{"compound": "YAG (yttrium aluminium garnet)", "space_group": "Ia-3d", "system": "substitutional Si impurity at the O site (SiO), optimal growth conditions for doping, Si at -0.02 eV and O at -5.45 eV on a chemical-potential scale where the pure elements are 0", "method": "r2SCAN with HSE06 band edges", "remark": "an unsure finite-size correction; not checked against measurements", "defect formation energy ΔHD,q (q = +6, EF = EV) [eV]": -14.51, "defect formation energy ΔHD,q (q = +5, EF = EV) [eV]": -11.53, "defect formation energy ΔHD,q (q = +4, EF = EV) [eV]": -10.16, "defect formation energy ΔHD,q (q = +3, EF = EV) [eV]": -6.30, "formation energy (EF = Eg/2) [eV]": 2.34}
{"compound": "GeAsSe", "space_group": "Pnna", "system": "Cl interstitial (Cl_i), best-case growth conditions for incorporation, μ_Cl = -1.36 eV with the elemental standard state as zero", "method": "r2SCAN+rVV10 with HSE06 band edges", "remark": "a lower state may be missing; not converged with the cell's size; not checked against measurements", "defect formation energy ΔHD,q (q = +1, EF = EV) [eV]": 0.53, "defect formation energy ΔHD,q (q = 0, EF = EV) [eV]": 1.93, "defect formation energy ΔHD,q (q = -1, EF = EV) [eV]": 3.19, "formation energy (EF = Eg/2) [eV]": 1.67}
{"compound": "InAl7N8", "space_group": "Cm", "system": "interstitial Li, an ordered alloy, with chemical potentials relative to the elements of -0.84 eV for Li", "method": "r2SCAN with HSE06 band edges + a hydrogenic model with r2SCAN's band mass", "remark": "a lower state may be missing; not checked against measurements", "defect formation energy ΔHD,q (q = 0, EF = EV) [eV]": 3.53}
{"compound": "beta-Ga2O3", "space_group": "C2/m", "system": "interstitial Pd, in the growth that favours it most, with chemical potentials relative to the elements of 0 eV for Pd", "method": "r2SCAN with HSE06 band edges", "remark": "a lower state may be missing; not checked against measurements", "defect formation energy ΔHD,q (q = +2, EF = EV) [eV]": -0.47, "defect formation energy ΔHD,q (q = +1, EF = EV) [eV]": 1.60, "defect formation energy ΔHD,q (q = 0, EF = EV) [eV]": 4.31, "formation energy (EF = Eg/2) [eV]": 3.70}
{"compound": "baddeleyite (zirconium(IV) oxide)", "system": "substitutional K impurity at the Zr site (KZr), optimal growth conditions for doping, K at -2.17 eV and Zr at -9.04 eV on a chemical-potential scale where the pure elements are 0", "method": "r2SCAN with HSE06 band edges", "remark": "not checked against measurements", "defect formation energy ΔHD,q (q = +1, EF = EV) [eV]": 5.51, "defect formation energy ΔHD,q (q = 0, EF = EV) [eV]": 5.82, "defect formation energy ΔHD,q (q = -1, EF = EV) [eV]": 7.07, "defect formation energy ΔHD,q (q = -3, EF = EV) [eV]": 10.22, "formation energy (EF = Eg/2) [eV]": 2.41}
{"compound": "4H-carborundum", "space_group": "P63mc", "system": "substitutional Zn impurity at the C site (ZnC), 2b site, 4 Si neighbours, mean distance 1.88 Å, μi = μi(elemental phase)", "method": "HSE06 hybrid DFT", "remark": "not checked against measurements", "defect formation energy ΔHD,q (q = 0, EF = EV) [eV]": 7.61, "defect formation energy ΔHD,q (q = -1, EF = EV) [eV]": 9.87, "defect formation energy ΔHD,q (q = -2, EF = EV) [eV]": 12.62}
{"compound": "lead zirconate titanate 50/50 (Pb2ZrTiO6)", "space_group": "R3m", "system": "substitutional Mo impurity at the Zr site (MoZr), optimal growth conditions for doping, Mo at -1.9 eV and Zr at -6.26 eV on a chemical-potential scale where the pure elements are 0", "method": "r2SCAN with HSE06 band edges", "remark": "not checked against measurements", "defect formation energy ΔHD,q (q = +2, EF = EV) [eV]": -4.18, "defect formation energy ΔHD,q (q = +1, EF = EV) [eV]": -1.75, "defect formation energy ΔHD,q (q = 0, EF = EV) [eV]": 0.87, "defect formation energy ΔHD,q (q = -1, EF = EV) [eV]": 3.52, "formation energy (EF = Eg/2) [eV]": -0.30}
{"compound": "hafnium(IV) oxide (HfO2)", "space_group": "Pca21", "system": "substitutional B impurity at the O site (BO), site 4a (3 Hf, 1 O neighbours, ⟨d⟩ = 2.21 Å), growth regime that favours it most, Δμ(B) = -1.57 eV, Δμ(O) = -5.64 eV", "method": "r2SCAN with HSE06 band edges", "remark": "not checked against measurements", "defect formation energy ΔHD,q (q = +4, EF = EV) [eV]": -9.00, "defect formation energy ΔHD,q (q = +3, EF = EV) [eV]": -6.08, "defect formation energy ΔHD,q (q = +2, EF = EV) [eV]": -2.46, "defect formation energy ΔHD,q (q = +1, EF = EV) [eV]": 1.41, "defect formation energy ΔHD,q (q = 0, EF = EV) [eV]": 5.34, "defect formation energy ΔHD,q (q = -1, EF = EV) [eV]": 9.53}
{"compound": "gallium monoarsenide (GaAs)", "system": "substitutional Co impurity at the Ga site (CoGa), optimal growth conditions for doping, Co at 0 eV and Ga at -0.48 eV on a chemical-potential scale where the pure elements are 0", "method": "r2SCAN with HSE06 band edges", "remark": "not checked against measurements", "defect formation energy ΔHD,q (q = 0, EF = EV) [eV]": 1.30, "defect formation energy ΔHD,q (q = -1, EF = EV) [eV]": 1.49, "defect formation energy ΔHD,q (q = -2, EF = EV) [eV]": 3.08, "formation energy (EF = Eg/2) [eV]": 0.81}
{"compound": "gallium mononitride (GaN)", "system": "substitutional S impurity at the N site (SN), optimal growth conditions for doping, S at -1.28 eV and N at -1.03 eV on a chemical-potential scale where the pure elements are 0", "method": "r2SCAN with HSE06 band edges", "remark": "not converged with the cell's size; not checked against measurements", "defect formation energy ΔHD,q (q = +1, EF = EV) [eV]": -0.76, "formation energy (EF = Eg/2) [eV]": 0.84}
{"compound": "wurtzite beryllium monoxide", "space_group": "P63mc", "system": "Cl interstitial (Cl_i), best-case growth conditions for incorporation, μ_Cl = -1.2 eV with the elemental standard state as zero", "method": "r2SCAN with HSE06 band edges", "remark": "a lower state may be missing; an unsure finite-size correction; not checked against measurements", "defect formation energy ΔHD,q (q = +3, EF = EV) [eV]": 6.38, "defect formation energy ΔHD,q (q = +2, EF = EV) [eV]": 6.20}
{"compound": "IGZO (ZnInGaO4)", "space_group": "R3m", "system": "substitutional Gd impurity at the Zn site (GdZn), optimal growth conditions for doping, Gd at -4.96 eV and Zn at -0.21 eV on a chemical-potential scale where the pure elements are 0", "method": "r2SCAN with HSE06 band edges + a hydrogenic model with r2SCAN's band mass", "remark": "the guest's 4f shell is frozen; not checked against measurements", "defect formation energy ΔHD,q (q = 0, EF = EV) [eV]": 1.17}
{"compound": "α-GeSe", "space_group": "Pnma", "system": "interstitial C, in the growth that favours it most, with chemical potentials relative to the elements of 0 eV for C", "method": "r2SCAN+rVV10 with HSE06 band edges", "remark": "a lower state may be missing; not checked against measurements", "defect formation energy ΔHD,q (q = +3, EF = EV) [eV]": 3.66, "defect formation energy ΔHD,q (q = +2, EF = EV) [eV]": 3.10, "defect formation energy ΔHD,q (q = +1, EF = EV) [eV]": 3.33, "defect formation energy ΔHD,q (q = -1, EF = EV) [eV]": 4.17, "defect formation energy ΔHD,q (q = -2, EF = EV) [eV]": 4.69, "formation energy (EF = Eg/2) [eV]": 3.34}
{"compound": "sapphire (aluminum(III) oxide)", "system": "substitutional La impurity at the Al site (LaAl), optimal growth conditions for doping, La at -1.62 eV and Al at -0.1 eV on a chemical-potential scale where the pure elements are 0", "method": "r2SCAN with HSE06 band edges", "remark": "not converged with the cell's size; the defect may not keep this charge in a larger cell; not checked against measurements", "defect formation energy ΔHD,q (q = -1, EF = EV) [eV]": 14.05}
{"compound": "Al7BN8", "space_group": "Cm", "system": "Cl interstitial (Cl_i), ordered alloy, chemical potentials referenced to the elemental phases", "method": "HSE06 hybrid DFT", "remark": "a lower state may be missing; not checked against measurements", "defect formation energy ΔHD,q (q = -1, EF = EV) [eV]": 6.25}
{"compound": "GeSi3", "space_group": "P-4m2", "system": "In on Si's site, an ordered alloy, on the 2g site with 2 Si + 2 Ge neighbours at a mean 2.38 Å, in the growth that favours it most, with chemical potentials relative to the elements of 0 eV for In and 0 eV for Si", "method": "r2SCAN with HSE06 band edges", "remark": "not checked against measurements", "defect formation energy ΔHD,q (q = 0, EF = EV) [eV]": 1.51, "defect formation energy ΔHD,q (q = -1, EF = EV) [eV]": 1.56, "formation energy (EF = Eg/2) [eV]": 1.10}